Computed values

compound & space group & method & result \\
\hline
Fe(CF$_{3}$SO$_{3}$)$_{2}$·6H$_{2}$O & P$\bar{1}$ & r²SCAN+U+rVV10 & S 3p orbital occupancy per atom 1.3; sulfur 3p band centre (filled states only, valence band top at zero) -7.91 eV; O 2p orbital occupancy per atom 4.9; oxygen 2p band centre (filled states only, valence band top at zero) -5.42 eV; F 2p orbital occupancy per atom 4.9; fluorine 2p band centre (filled states only, valence band top at zero) -7.28 eV \\
Cu$_{4}$S$_{5}$Sn$_{2}$ & R$\bar{3}$m & DFT (r2SCAN) & Cu 3d orbital occupancy per atom 9.6; normalized first moment of the occupied Cu 3d projected density of states about E$_{F}$ -2.27 eV; Sn 5s orbital occupancy per atom 1.9; normalized first moment of the occupied Sn 5s projected density of states about E$_{F}$ -5.96 eV; Sn 5p orbital occupancy per atom 1.7; S 3p orbital occupancy per atom 4.8 \\
Pd$_{3}$Ti$_{2}$Zr & P4/mmm & DFT (r2SCAN) & Zr 4d orbital occupancy per atom 3.1; normalized first moment of the occupied Zr 4d projected density of states about E$_{F}$ -1.94 eV; Ti 3d orbital occupancy per atom 2.8; normalized first moment of the occupied Ti 3d projected density of states about E$_{F}$ -1.86 eV; Pd 4d orbital occupancy per atom 9.2; normalized first moment of the occupied Pd 4d projected density of states about E$_{F}$ -3.79 eV \\
CoCuGeIr & F$\bar{4}$3m & DFT (r2SCAN) & Co 3d orbital occupancy per atom 7.9; normalized first moment of the occupied Co 3d projected density of states about E$_{F}$ -2.29 eV; Ir 5d orbital occupancy per atom 8.2; normalized first moment of the occupied Ir 5d projected density of states about E$_{F}$ -3.47 eV; Cu 3d orbital occupancy per atom 9.7; normalized first moment of the occupied Cu 3d projected density of states about E$_{F}$ -3.19 eV \\
AsSb$_{2}$SeSr$_{6}$ & P2$_{1}$/c & r²SCAN+rVV10 & Sb 5s orbital occupancy per atom 1.8; normalized first moment of the occupied Sb 5s projected density of states about E$_{F}$ -9.12 eV; Sb 5p orbital occupancy per atom 4.9; normalized first moment of the occupied Sb 5p projected density of states about E$_{F}$ -2.22 eV; As 4s orbital occupancy per atom 1.8; normalized first moment of the occupied As 4s projected density of states about E$_{F}$ -10.39 eV \\
GaMgRh$_{2}$ & P4/mmm & DFT (r2SCAN) & Rh 4d orbital occupancy per atom 8.6; normalized first moment of the occupied Rh 4d projected density of states about E$_{F}$ -2.25 eV; Ga 4s orbital occupancy per atom 1.1; normalized first moment of the occupied Ga 4s projected density of states about E$_{F}$ -7.25 eV; Ga 4p orbital occupancy per atom 2.2; normalized first moment of the occupied Ga 4p projected density of states about E$_{F}$ -3.82 eV \\
Co$_{2}$Ir$_{2}$Rh & Cmmm & DFT (r2SCAN) & Co 3d orbital occupancy per atom 7.6; normalized first moment of the occupied Co 3d projected density of states about E$_{F}$ -3.09 eV; Rh 4d orbital occupancy per atom 8.2; normalized first moment of the occupied Rh 4d projected density of states about E$_{F}$ -3.20 eV; Ir 5d orbital occupancy per atom 8.0; normalized first moment of the occupied Ir 5d projected density of states about E$_{F}$ -3.53 eV \\
La3AuSiS7 & P63 & DFT (r2SCAN) & S 3p orbital occupancy per atom 4.7; sulfur 3p band centre (filled states only, valence band top at zero) -2.46 eV \\
W2MoTe4Se2 & P3m1 & r²SCAN+rVV10 & W 5d orbital occupancy per atom 5.1; tungsten 5d band centre (filled states only, valence band top at zero) -2.89 eV; Mo 4d orbital occupancy per atom 5.5; molybdenum 4d band centre (filled states only, valence band top at zero) -2.36 eV; Te 5s orbital occupancy per atom 1.8; tellurium 5s band centre (filled states only, valence band top at zero) -11.38 eV \\
Cu$_{3}$MnPd$_{3}$ & P6$_{3}$/m & DFT (r2SCAN) & Mn 3d orbital occupancy per atom 5.5; normalized first moment of the occupied Mn 3d projected density of states about E$_{F}$ -3.21 eV; Pd 4d orbital occupancy per atom 9.4; normalized first moment of the occupied Pd 4d projected density of states about E$_{F}$ -2.87 eV; Cu 3d orbital occupancy per atom 9.8; normalized first moment of the occupied Cu 3d projected density of states about E$_{F}$ -2.67 eV \\
NZP-type Hf$_{2}$O$_{12}$P$_{3}$Rb & - & DFT (r2SCAN) & Rb 4p orbital occupancy per atom 6.0; rubidium 4p band centre (filled states only, valence band top at zero) -8.27 eV; Hf 5d orbital occupancy per atom 1.7; hafnium 5d band centre (filled states only, valence band top at zero) -3.95 eV; P 3p orbital occupancy per atom 1.0; phosphorus 3p band centre (filled states only, valence band top at zero) -5.04 eV \\
CaMn3O(PO4)3 & P21/m & r²SCAN+U & Mn 3d orbital occupancy per atom 4.9; manganese 3d band centre (filled states only, valence band top at zero) -3.75 eV; P 3p orbital occupancy per atom 1.0; phosphorus 3p band centre (filled states only, valence band top at zero) -5.88 eV; O 2p orbital occupancy per atom 5.1; oxygen 2p band centre (filled states only, valence band top at zero) -3.67 eV \\
CoFe$_{4}$Mo$_{5}$O$_{30}$Sr$_{10}$ & P1 & r²SCAN+U & O 2p orbital occupancy per atom 5.1; oxygen 2p band centre (filled states only, valence band top at zero) -4.15 eV \\
AgAl$_{5}$Ga$_{2}$ & I4/mmm & DFT (r2SCAN) & Ag 4d orbital occupancy per atom 9.7; normalized first moment of the occupied Ag 4d projected density of states about E$_{F}$ -5.99 eV; Ga 4s orbital occupancy per atom 1.1; normalized first moment of the occupied Ga 4s projected density of states about E$_{F}$ -6.12 eV; Ga 4p orbital occupancy per atom 2.2; normalized first moment of the occupied Ga 4p projected density of states about E$_{F}$ -4.36 eV \\
RuY$_{4}$Zn$_{3}$ & P4/mmm & DFT (r2SCAN) & Y 4d orbital occupancy per atom 2.4; normalized first moment of the occupied Y 4d projected density of states about E$_{F}$ -1.77 eV; Ru 4d orbital occupancy per atom 7.5; normalized first moment of the occupied Ru 4d projected density of states about E$_{F}$ -1.71 eV; Zn 3d orbital occupancy per atom 9.9; normalized first moment of the occupied Zn 3d projected density of states about E$_{F}$ -7.21 eV \\
C$_{21}$H$_{16}$Cl$_{2}$O & P$\bar{1}$ & r²SCAN+rVV10 & C 2p orbital occupancy per atom 2.8; carbon 2p band centre (filled states only, valence band top at zero) -5.17 eV; H 1s orbital occupancy per atom 0.7; hydrogen 1s band centre (filled states only, valence band top at zero) -5.76 eV; O 2p orbital occupancy per atom 4.6; oxygen 2p band centre (filled states only, valence band top at zero) -3.05 eV \\
Al$_{2}$Co$_{3}$Ga$_{2}$ & R$\bar{3}$m & DFT (r2SCAN) & Al 3p orbital occupancy per atom 2.2; normalized first moment of the occupied Al 3p projected density of states about E$_{F}$ -4.30 eV \\
Li$_{3}$Ni$_{2}$O$_{6}$Sb & C2/m & r²SCAN+U & Ni 3d orbital occupancy per atom 8.2; nickel 3d band centre (filled states only, valence band top at zero) -2.43 eV; Sb 5s orbital occupancy per atom 0.7; antimony 5s band centre (filled states only, valence band top at zero) -8.03 eV; Sb 5p orbital occupancy per atom 1.1; antimony 5p band centre (filled states only, valence band top at zero) -5.02 eV \\
Ga$_{2}$IrMg$_{6}$ & P$\bar{6}$2m & DFT (r2SCAN) & Ir 5d orbital occupancy per atom 8.8; normalized first moment of the occupied Ir 5d projected density of states about E$_{F}$ -2.26 eV; Ga 4s orbital occupancy per atom 1.7; normalized first moment of the occupied Ga 4s projected density of states about E$_{F}$ -6.04 eV; Ga 4p orbital occupancy per atom 3.3; normalized first moment of the occupied Ga 4p projected density of states about E$_{F}$ -2.51 eV \\
Cs$_{3}$La$_{2}$NpS$_{6}$ & C2/m & r²SCAN+rVV10 & Cs 5p orbital occupancy per atom 6.0; cesium 5p band centre (filled states only, valence band top at zero) -9.20 eV; La 5d orbital occupancy per atom 1.7; La 4f orbital occupancy per atom 0.2; lanthanum 4f band centre (filled states only, valence band top at zero) -2.11 eV; Np 6d orbital occupancy per atom 1.9 \\
Cl$_{3}$P$_{2}$SbSr$_{6}$ & C2/m & r²SCAN+rVV10 & Sb 5s orbital occupancy per atom 1.7; antimony 5s band centre (filled states only, valence band top at zero) -7.97 eV; Sb 5p orbital occupancy per atom 5.0; antimony 5p band centre (filled states only, valence band top at zero) -1.01 eV; P 3p orbital occupancy per atom 5.0; phosphorus 3p band centre (filled states only, valence band top at zero) -1.29 eV \\
FGdS & P4/nmm & DFT (r2SCAN) & F 2p orbital occupancy per atom 5.6; fluorine 2p band centre (filled states only, valence band top at zero) -5.66 eV \\
F$_{6}$Mg$_{2}$Zn & Pnnm & DFT (r2SCAN) & Zn 3d orbital occupancy per atom 10; zinc 3d band centre (filled states only, valence band top at zero) -2.64 eV; F 2p orbital occupancy per atom 5.8; fluorine 2p band centre (filled states only, valence band top at zero) -2.41 eV \\
LaPdAuSn & P-3m1 & DFT (r2SCAN) & Au 5d orbital occupancy per atom 9.6; normalized first moment of the occupied Au 5d projected density of states about E$_{F}$ -4.80 eV; Sn 5s orbital occupancy per atom 1.4; normalized first moment of the occupied Sn 5s projected density of states about E$_{F}$ -7.52 eV; Sn 5p orbital occupancy per atom 2.9; normalized first moment of the occupied Sn 5p projected density of states about E$_{F}$ -2.63 eV \\